Computed values

At the r²SCAN+rVV10 level, Be1 Li1 P1 S4 (space group #112) shows a mass per unit volume of 2.05 g cm⁻³ and a cohesion energy of 3.86 eV/atom.